DFT results

- bare Cu(111) substrate, ordered monolayer of the alcohol C4H10O (R-OH → RO* + ½ H2, R = butyl), packing density 4.55 molecules/nm², 1 per supercell: rev-vdW-DF2 (remark: this kind of calculation missed its lab check; such tilts were far too large) θ_tilt of the chains (vs surface normal) 44 degrees
- clean (-111) surface of monoclinic HfO2, ordered monolayer of the sulfonic acid C18H38O3S (R-SO3H → RSO3* + H*, R = octadecyl, H* on a surface anion), packing density 2.29 molecules/nm², 1 per supercell: rev-vdW-DF2 (remark: this kind of calculation missed its lab check; such tilts were far too large) θ_tilt of the chains (vs surface normal) 67 degrees
- bare α-Al2O3(0001), ordered monolayer of the phosphonic acid C11H23O3P (R-PO(OH)2 → RPO3H* + H*, R = undec-10-enyl, H* on a surface anion), 5.11 molecules per nm², 1 per cell: rev-vdW-DF2 (remark: this kind of calculation missed its lab check; such tilts were far too large; protons moved, so the layer isn't quite the equation's product; includes a rearrangement of the surface) θ_tilt of the chains (vs surface normal) 31 degrees
- bare W(110), ordered monolayer of the phosphonic acid C10H6F17O3P (R-PO(OH)2 → RPO3* + H2, R = 1H,1H,2H,2H-perfluorodecyl), 2.83 molecules per nm², 1 per cell: rev-vdW-DF2 (remark: this kind of calculation missed its lab check; such tilts were far too large) θ_tilt of the chains (vs surface normal) 49 degrees
- bare monoclinic WO3(001), ordered monolayer of the carboxylic acid C5H10O2 (R-COOH → RCOO* + H*, R = butyl, H* on a surface anion), 1.84 molecules per nm², 1 per cell: rev-vdW-DF2 (remark: this kind of calculation missed its lab check; such tilts were far too large; protons moved, so the layer isn't quite the equation's product) θ_tilt of the chains (vs surface normal) 86 degrees
- bare Au(111) substrate, ordered monolayer of the phosphonic acid C10H6F17O3P (R-PO(OH)2 → RPO3H* + ½ H2, R = 1H,1H,2H,2H-perfluorodecyl), packing density 2.29 molecules/nm², 1 per supercell: rev-vdW-DF2 (remark: this kind of calculation missed its lab check; such tilts were far too large; without the herringbone reconstruction) θ_tilt of the chains (vs surface normal) 57 degrees